Calculated properties

compound  symmetry  theory  remark  K0 [GPa]
AuAgSb₄  P2/m  r²SCAN  -  68
Pb₅SnTe₆  C2/m  GFN1-xTB (tight binding)  -  98
YAlGa  P6̄m2  LDA  doubtful: it relaxed to a cell whose proportions differ from the given one's by over 8%  86
Cs₃RbAu₂P₂  Pm  GGA-PBEsol  -  20
Ti₃GaN₄  Pm3̄m  PET-OMAD-S (machine-learned potential)  -  313
Ge₃SSeTe  Cm  PET-OMat-S (machine-learned potential)  -  32
TiV₂Cu  F4̄3m  SevenNet-0 (machine-learned potential)  -  145
Rb₃SbSe₄  I4̄3m  PET-OMAD-S (machine-learned potential)  -  13
TiRhAu  C2/c  PET-OMat-S (machine-learned potential)  -  172
WRu₅  P6̄2m  GGA-PBEsol  -  343
PdAuCuIn  Pmmm  PET-OMat-S (machine-learned potential)  -  123
Ti₅Mo₃  Cmmm  SevenNet-0 (machine-learned potential)  -  168